Calculated properties

Within DFT (r2SCAN), a Pd atom occupying a N lattice site in Ti$_{2}$AlN [P6$_{3}$/mmc] (remark: not checked against measurements) is found to have a Pd impurity formation energy, referenced to bulk Pd and N$_{2}$ of 8.10 eV.
I at an interstitial site in TiAl$_{3}$ [I4/mmm] (energetically most favorable site, I dislodges Al and takes its place, 4 Ti and 8 Al around I, host Al moved off regular sites, for HI decomposing to dissolved I and free H$_{2}$) was studied in r2SCAN+rVV10 on rescaled r2SCAN geometries (remark: not checked against measurements; the lowest interstitial has a host atom off its site, which may take a high barrier to reach; a lower, broken-up form of the interstitial isn't counted), where its solution energy without ZPE correction equals 4.98 eV and its solution energy including r2SCAN zero-point energy equals 5.00 eV.